{"formula": "Sc2FeRu", "sg": "P4/mmm", "xc": "hybrid DFT (HSE06)", "remark": "doubtful: the cell and its end members may not have kept one structure", "energy of mixing from ScFe and ScRu in the Pm-3m structure [meV/atom]": -97.86}